Calculated properties

According to r2SCAN+U, the Y2MgVO6 (111) surface (space group #14) (outermost layer 3 O, subsurface O, from the bulk band edges) has an electron affinity χ of 4.00 eV. At the HSE06 level, a complex of sulfur substituting for phosphorus and nitrogen substituting for phosphorus (SP–NP) in cubic GaP (remark: the host may rearrange around N_P–S_P(-1)) shows a (+/-) level relative to the valence band maximum of 1.89 eV and a (+/-) level's depth below the conduction band minimum of 0.34 eV.